DFT results

Calculations on La2FeAlO6 (R-3) (+2.4% uniaxial strain along [1-100], other dimensions held) with GGA-PBEsol (remark: doubtful) yield an effective mass of electrons of 2.19 m_e.
With rSCAN, we obtain for YGaAl4N6 (No. 8) (at the lattice parameters of ScGaAl4N6) an effective mass of electrons of 0.31 m_e.